First-principles data

| Crystal | Space group | Functional | ΔE_f [eV/atom] |
|---|---|---|---|
| Ti3Te2Se | C2/m, #12 | r²SCAN+D3(BJ) | -0.9 |